phosphosilicate glass (PSG) with P:Si = 1:8 (Si32P4O74 model), one Cl2 molecule, diffusion bottleneck of a single cell, in an Si9O9 ring, centered 1.74 Å from the closest atom of the guest-free glass, closest contact d(Cl–O) = 2.64 Å by transition-state theory on r2SCAN+rVV10 (remark: not checked against measurements; the glass is a bond-switching model; uncertain by an order of magnitude or more; a real film may be far more permeable) -> decadic logarithm of the gas permeability coefficient in mol·m⁻¹·s⁻¹·Pa⁻¹ for that cell at infinite dilution and 25 °C -41.5, decadic logarithm of the gas permeability coefficient in mol·m⁻¹·s⁻¹·Pa⁻¹ for that cell at infinite dilution and 200 °C -32.1, decadic logarithm of the gas permeability coefficient in mol·m⁻¹·s⁻¹·Pa⁻¹ for that cell at infinite dilution and 400 °C -27.2, decadic logarithm of the gas permeability coefficient in mol·m⁻¹·s⁻¹·Pa⁻¹ for that cell at infinite dilution and 900 °C -22.2
organosilicate glass (SiCOH) in porous form (methyl:Si = 2:3, cell formula Si27C18O45H54), one HCl molecule, at the bottleneck of one simulation cell, centered 3.06 Å from the nearest atom of the unperturbed glass, shortest guest–host contact H···H 2.10 Å by transition-state theory on r2SCAN+rVV10 (remark: not checked against measurements; the glass is a bond-switching model; may hold only below about 10^5 Pa; a lower path may be missing; the top is approximate, as no saddle converged; uncertain by an order of magnitude or more; a real film may be far more permeable) -> decadic logarithm of the gas permeability coefficient in mol·m⁻¹·s⁻¹·Pa⁻¹ for that cell at infinite dilution and 25 °C -10.3
hydrogenated amorphous carbon (a-C:H) with 36% H (modelled as C96H54), one CO2 molecule, at one cell's bottleneck, in a ring of 21 C atoms, centred 1.52 Å from the nearest atom of the undisturbed glass, closest contact O to H 1.83 Å by transition-state theory on r2SCAN+rVV10 (remark: not checked against measurements; the glass is a bond-switching model; for the intact gas, which may also react with the glass; uncertain by an order of magnitude or more; a real film may be far more permeable) -> decadic logarithm of the gas permeability coefficient in mol·m⁻¹·s⁻¹·Pa⁻¹ for that cell at infinite dilution and 200 °C -37.2, decadic logarithm of the gas permeability coefficient in mol·m⁻¹·s⁻¹·Pa⁻¹ for that cell at infinite dilution and 400 °C -30.7
amorphous Si40C44H60 (SiC:H, [H] = 42 at.%), one HF molecule, one supercell's bottleneck, ring window of 12 Si + 12 C atoms, centered 1.52 Å from the nearest atom of the guest-free host, minimum contact distance d(H–H) = 1.15 Å by transition-state theory on r2SCAN+rVV10 (remark: not checked against measurements; the glass is a bond-switching model; may hold only below about 10^4 Pa; uncertain by an order of magnitude or more; a real film may be far more permeable) -> decadic logarithm of the gas permeability coefficient in mol·m⁻¹·s⁻¹·Pa⁻¹ for that cell at infinite dilution and 25 °C -28.0
a-SiCN:H with 39 at.% H (modeled as Si36N22C28H54), one Kr atom, at the bottleneck of one simulation cell, in a ring of 13 Si, 10 C and 3 N atoms, centered 1.66 Å from the nearest atom of the unperturbed glass, shortest contact Kr–H 2.51 Å by transition-state theory on r2SCAN+rVV10 (remark: not checked against measurements; the glass is a bond-switching model; uncertain by an order of magnitude or more; a real film may be far more permeable) -> decadic logarithm of the gas permeability coefficient in mol·m⁻¹·s⁻¹·Pa⁻¹ for that cell at infinite dilution and 25 °C -30.1, decadic logarithm of the gas permeability coefficient in mol·m⁻¹·s⁻¹·Pa⁻¹ for that cell at infinite dilution and 200 °C -24.3, decadic logarithm of the gas permeability coefficient in mol·m⁻¹·s⁻¹·Pa⁻¹ for that cell at infinite dilution and 400 °C -21.3
hydrogen-free a-SiOC containing 9 at.% carbon (Si42C10O64 cell), one He atom, in the ring of 12 Si, 1 C and 11 O forming one cell's limiting constriction, whose centre lies 2.86 Å from the nearest atom of the undistorted network, shortest contact 2.87 Å for He···O by transition-state theory on r2SCAN+rVV10 (remark: not checked against measurements; the glass is a bond-switching model; the top is approximate, as no saddle converged; uncertain by an order of magnitude or more; a real film may be far more permeable) -> decadic logarithm of the gas permeability coefficient in mol·m⁻¹·s⁻¹·Pa⁻¹ for that cell at infinite dilution and 25 °C -12.3, decadic logarithm of the gas permeability coefficient in mol·m⁻¹·s⁻¹·Pa⁻¹ for that cell at infinite dilution and 200 °C -12.2, decadic logarithm of the gas permeability coefficient in mol·m⁻¹·s⁻¹·Pa⁻¹ for that cell at infinite dilution and 400 °C -12.2, decadic logarithm of the gas permeability coefficient in mol·m⁻¹·s⁻¹·Pa⁻¹ for that cell at infinite dilution and 900 °C -12.1
borophosphosilicate glass with a 3:2:14 molar ratio of boron to phosphorus to silicon (model composition Si28B6P4O75), one HCl molecule by transition-state theory on PBE0-D3(BJ) on r2SCAN+rVV10 geometries (remark: not checked against measurements; the glass is a bond-switching model; may hold only below about 10^4 Pa; for the intact gas, which may also react with the glass; uncertain by an order of magnitude or more; a real film may be far more permeable; in some cells the gas reacts beyond the saddle, or the top is approximate, as no saddle converged) -> log10 of the permeability coefficient in mol/(m·s·Pa) at infinite dilution and 25 °C, median over 5 simulation cells -33.6
organosilicate glass (SiCOH) with 25% of the bridging O atoms replaced by CH2 (Si32C16O48H32 supercell), one triplet O2 molecule, single-cell bottleneck, center-to-nearest-atom distance 1.78 Å in the pristine glass, closest approach 2.22 Å between O and H by transition-state theory on r2SCAN+rVV10 (remark: not checked against measurements; the glass is a bond-switching model; the search can miss sites where the gas takes an electron or reacts; uncertain by an order of magnitude or more; a real film may be far more permeable) -> decadic logarithm of the gas permeability coefficient in mol·m⁻¹·s⁻¹·Pa⁻¹ for that cell at infinite dilution and 25 °C -15.9, decadic logarithm of the gas permeability coefficient in mol·m⁻¹·s⁻¹·Pa⁻¹ for that cell at infinite dilution and 200 °C -15.4, decadic logarithm of the gas permeability coefficient in mol·m⁻¹·s⁻¹·Pa⁻¹ for that cell at infinite dilution and 400 °C -15.1
non-crystalline AlN, one Ar atom by transition-state theory on PBE0-D3(BJ) on r2SCAN+rVV10 geometries (remark: not checked against measurements; a learned potential made the glass; uncertain by an order of magnitude or more; a real film may be far more permeable; in some cells a lower path may be missing, or one of the path's saddles is unconfirmed, so the barrier may be too low) -> log10 of the permeability coefficient in mol/(m·s·Pa) at infinite dilution and 25 °C, median over 5 simulation cells -133.8, log10 of the permeability coefficient in mol/(m·s·Pa) at infinite dilution and 200 °C, median over 5 simulation cells -89.7, log10 of the permeability coefficient in mol/(m·s·Pa) at infinite dilution and 400 °C, median over 5 simulation cells -67.3
a-SiBCN (8 at.% H, Si28B24N54C8H10 supercell), one Kr atom, one cell's bottleneck, ring composition 3 Si, 4 B, 1 C, 6 N, center 1.44 Å from the nearest unperturbed host atom, shortest guest–host distance 2.46 Å (Kr–H) by transition-state theory on r2SCAN+rVV10 (remark: not checked against measurements; the glass is a bond-switching model; bonds of the glass change; may hold only below about 10^5 Pa; uncertain by an order of magnitude or more; a real film may be far more permeable) -> decadic logarithm of the gas permeability coefficient in mol·m⁻¹·s⁻¹·Pa⁻¹ for that cell at infinite dilution and 25 °C -71.8
amorphous hydrogenated silicon nitride (SiN:H) with 20 atomic percent hydrogen (simulation cell Si44N62H26), one Ar atom by transition-state theory on rev-vdW-DF2 on r2SCAN+rVV10 geometries (remark: not checked against measurements; the glass is a bond-switching model; uncertain by an order of magnitude or more; a real film may be far more permeable) -> log10 of the permeability coefficient in mol/(m·s·Pa) at infinite dilution and 25 °C, median over 5 simulation cells -67.3, log10 of the permeability coefficient in mol/(m·s·Pa) at infinite dilution and 200 °C, median over 5 simulation cells -47.7, log10 of the permeability coefficient in mol/(m·s·Pa) at infinite dilution and 400 °C, median over 5 simulation cells -37.8
non-crystalline SiO2, one HF molecule, diffusion bottleneck of a single cell, in an Si9O9 ring, centered 2.19 Å from the closest atom of the guest-free glass, closest contact d(H–O) = 1.76 Å by transition-state theory on r2SCAN+rVV10 (remark: not checked against measurements; a learned potential made the glass; may hold only below about 10^4 Pa; uncertain by an order of magnitude or more; a real film may be far more permeable) -> decadic logarithm of the gas permeability coefficient in mol·m⁻¹·s⁻¹·Pa⁻¹ for that cell at infinite dilution and 25 °C -17.1
non-crystalline Si3N4, one H2 molecule by transition-state theory on rev-vdW-DF2 on r2SCAN+rVV10 geometries (remark: not checked against measurements; a learned potential made the glass; for the intact gas, which may also react with the glass; uncertain by an order of magnitude or more; a real film may be far more permeable; in some cells the gas reacts beyond the saddle) -> log10 of the permeability coefficient in mol/(m·s·Pa) at infinite dilution and 25 °C, median over 5 simulation cells -62.7, log10 of the permeability coefficient in mol/(m·s·Pa) at infinite dilution and 200 °C, median over 5 simulation cells -44.5, log10 of the permeability coefficient in mol/(m·s·Pa) at infinite dilution and 400 °C, median over 5 simulation cells -35.3, log10 of the permeability coefficient in mol/(m·s·Pa) at infinite dilution and 900 °C, median over 5 simulation cells -26.0
non-crystalline HfSiO4, one Ar atom, in the ring of 3 Hf, 4 Si and 7 O forming one cell's limiting constriction, whose centre lies 1.96 Å from the nearest atom of the undistorted network, shortest contact 2.47 Å for Ar···O by transition-state theory on r2SCAN+rVV10 (remark: not checked against measurements; a learned potential made the glass; bonds of the glass change; uncertain by an order of magnitude or more; a real film may be far more permeable) -> decadic logarithm of the gas permeability coefficient in mol·m⁻¹·s⁻¹·Pa⁻¹ for that cell at infinite dilution and 25 °C -48.8, decadic logarithm of the gas permeability coefficient in mol·m⁻¹·s⁻¹·Pa⁻¹ for that cell at infinite dilution and 200 °C -36.0, decadic logarithm of the gas permeability coefficient in mol·m⁻¹·s⁻¹·Pa⁻¹ for that cell at infinite dilution and 400 °C -29.5, decadic logarithm of the gas permeability coefficient in mol·m⁻¹·s⁻¹·Pa⁻¹ for that cell at infinite dilution and 900 °C -22.9
a-SiO2 with OH:Si = 1:6 (Si36O75H6 cell), one H2 molecule, diffusion bottleneck of a single cell, in an Si12O12 ring, centered 2.43 Å from the closest atom of the guest-free glass, closest contact d(H–O) = 2.40 Å by transition-state theory on r2SCAN+rVV10 (remark: not checked against measurements; the glass is a bond-switching model; uncertain by an order of magnitude or more; a real film may be far more permeable) -> decadic logarithm of the gas permeability coefficient in mol·m⁻¹·s⁻¹·Pa⁻¹ for that cell at infinite dilution and 25 °C -15.0, decadic logarithm of the gas permeability coefficient in mol·m⁻¹·s⁻¹·Pa⁻¹ for that cell at infinite dilution and 200 °C -14.1, decadic logarithm of the gas permeability coefficient in mol·m⁻¹·s⁻¹·Pa⁻¹ for that cell at infinite dilution and 400 °C -13.7
non-crystalline Si4O5N2, one He atom by transition-state theory on rev-vdW-DF2 on r2SCAN+rVV10 geometries (remark: not checked against measurements; a learned potential made the glass; uncertain by an order of magnitude or more; a real film may be far more permeable) -> log10 of the permeability coefficient in mol/(m·s·Pa) at infinite dilution and 25 °C, median over 5 simulation cells -20.3, log10 of the permeability coefficient in mol/(m·s·Pa) at infinite dilution and 200 °C, median over 5 simulation cells -17.6, log10 of the permeability coefficient in mol/(m·s·Pa) at infinite dilution and 400 °C, median over 5 simulation cells -16.1, log10 of the permeability coefficient in mol/(m·s·Pa) at infinite dilution and 900 °C, median over 5 simulation cells -14.7
organosilica glass (SiCOH) with Si:CH3 = 3:1 (model composition Si30C10O55H30), one CO molecule, single-cell bottleneck, center-to-nearest-atom distance 0.71 Å in the pristine glass, closest approach 2.41 Å between C and H by transition-state theory on r2SCAN+rVV10 (remark: not checked against measurements; the glass is a bond-switching model; the gas only turns or shifts at the saddle; a lower path may be missing; uncertain by an order of magnitude or more; a real film may be far more permeable) -> decadic logarithm of the gas permeability coefficient in mol·m⁻¹·s⁻¹·Pa⁻¹ for that cell at infinite dilution and 25 °C -22.8, decadic logarithm of the gas permeability coefficient in mol·m⁻¹·s⁻¹·Pa⁻¹ for that cell at infinite dilution and 200 °C -19.7, decadic logarithm of the gas permeability coefficient in mol·m⁻¹·s⁻¹·Pa⁻¹ for that cell at infinite dilution and 400 °C -18.1
a-SiOCN (11 at.% H, Si40O40N18C10H14 supercell), one H2O molecule by transition-state theory on r2SCAN+rVV10 (remark: not checked against measurements; the glass is a bond-switching model; for the intact gas, which may also react with the glass; uncertain by an order of magnitude or more; a real film may be far more permeable; in some cells the top is approximate, as no saddle converged) -> log10 of the permeability coefficient in mol/(m·s·Pa) at infinite dilution and 200 °C, median over 5 simulation cells -16.2, log10 of the permeability coefficient in mol/(m·s·Pa) at infinite dilution and 400 °C, median over 5 simulation cells -15.8
non-crystalline Si2N2O, one H2 molecule, in the ring of 5 Si, 3 N and 2 O forming one cell's limiting constriction, whose centre lies 1.5 Å from the nearest atom of the undistorted network, shortest contact 1.89 Å for H···O by transition-state theory on r2SCAN+rVV10 (remark: not checked against measurements; a learned potential made the glass; uncertain by an order of magnitude or more; a real film may be far more permeable) -> decadic logarithm of the gas permeability coefficient in mol·m⁻¹·s⁻¹·Pa⁻¹ for that cell at infinite dilution and 25 °C -48.6, decadic logarithm of the gas permeability coefficient in mol·m⁻¹·s⁻¹·Pa⁻¹ for that cell at infinite dilution and 200 °C -35.6, decadic logarithm of the gas permeability coefficient in mol·m⁻¹·s⁻¹·Pa⁻¹ for that cell at infinite dilution and 400 °C -29.0, decadic logarithm of the gas permeability coefficient in mol·m⁻¹·s⁻¹·Pa⁻¹ for that cell at infinite dilution and 900 °C -22.3
methylated silica glass (SiCOH) with equal numbers of methyl groups and Si atoms (simulation cell Si22C22O33H66), one CH4 molecule by transition-state theory on r2SCAN+rVV10 (remark: not checked against measurements; the glass is a bond-switching model; uncertain by an order of magnitude or more; a real film may be far more permeable; in some cells what the saddle joins is unconfirmed, or the top is approximate, as no saddle converged, or the gas only turns or shifts at the saddle, or a lower path may be missing, or one of the path's saddles is unconfirmed, so the barrier may be too low) -> log10 of the permeability coefficient in mol/(m·s·Pa) at infinite dilution and 25 °C, median over 5 simulation cells -20.0, log10 of the permeability coefficient in mol/(m·s·Pa) at infinite dilution and 200 °C, median over 5 simulation cells -17.8, log10 of the permeability coefficient in mol/(m·s·Pa) at infinite dilution and 400 °C, median over 5 simulation cells -16.6
amorphous Al3O3N, one Ar atom by transition-state theory on r2SCAN on r2SCAN+rVV10 geometries (remark: not checked against measurements; a learned potential made the glass; uncertain by an order of magnitude or more; a real film may be far more permeable; in some cells one of the path's saddles is unconfirmed, so the barrier may be too low, or a lower path may be missing) -> log10 of the permeability coefficient in mol/(m·s·Pa) at infinite dilution and 25 °C, median over 5 simulation cells -113.5, log10 of the permeability coefficient in mol/(m·s·Pa) at infinite dilution and 200 °C, median over 5 simulation cells -76.6, log10 of the permeability coefficient in mol/(m·s·Pa) at infinite dilution and 400 °C, median over 5 simulation cells -57.9
amorphous HfO2, one He atom, at one cell's bottleneck, in a ring of 4 Hf and 4 O atoms, centred 1.2 Å from the nearest atom of the undisturbed glass, closest contact He to Hf 2.06 Å by transition-state theory on r2SCAN+rVV10 (remark: not checked against measurements; a learned potential made the glass; bonds of the glass change; uncertain by an order of magnitude or more; a real film may be far more permeable) -> decadic logarithm of the gas permeability coefficient in mol·m⁻¹·s⁻¹·Pa⁻¹ for that cell at infinite dilution and 25 °C -47.5, decadic logarithm of the gas permeability coefficient in mol·m⁻¹·s⁻¹·Pa⁻¹ for that cell at infinite dilution and 200 °C -34.9, decadic logarithm of the gas permeability coefficient in mol·m⁻¹·s⁻¹·Pa⁻¹ for that cell at infinite dilution and 400 °C -28.6
fluorosilicate glass (SiOF) with 7% F (modelled as Si36F8O68), one Ne atom, at one cell's bottleneck, in a ring of 8 Si and 8 O atoms, centred 1.78 Å from the nearest atom of the undisturbed glass, closest contact Ne to F 2.37 Å by transition-state theory on r2SCAN+rVV10 (remark: not checked against measurements; the glass is a bond-switching model; the top is approximate, as no saddle converged; uncertain by an order of magnitude or more; a real film may be far more permeable) -> decadic logarithm of the gas permeability coefficient in mol·m⁻¹·s⁻¹·Pa⁻¹ for that cell at infinite dilution and 25 °C -19.6, decadic logarithm of the gas permeability coefficient in mol·m⁻¹·s⁻¹·Pa⁻¹ for that cell at infinite dilution and 200 °C -17.4, decadic logarithm of the gas permeability coefficient in mol·m⁻¹·s⁻¹·Pa⁻¹ for that cell at infinite dilution and 400 °C -16.3, decadic logarithm of the gas permeability coefficient in mol·m⁻¹·s⁻¹·Pa⁻¹ for that cell at infinite dilution and 900 °C -15.1
amorphous Si:H at 10 at.% H concentration (cell composition H12Si108), one triplet O2 molecule by transition-state theory on PBE0-D3(BJ) on r2SCAN+rVV10 geometries (remark: not checked against measurements; a learned potential made the glass; the search can miss sites where the gas takes an electron or reacts; for the intact gas, which may also react with the glass; may be too low, as a cell with no path isn't counted; uncertain by an order of magnitude or more; a real film may be far more permeable; in some cells the gas reacts beyond the saddle, or another electronic state may be lower) -> log10 of the permeability in mol/(m s Pa) (dilute gas, 25 °C, median from one cell) -39.4, log10 of the permeability in mol/(m s Pa) (dilute gas, 200 °C, median from one cell) -30.4, log10 of the permeability in mol/(m s Pa) (dilute gas, 400 °C, median from one cell) -25.8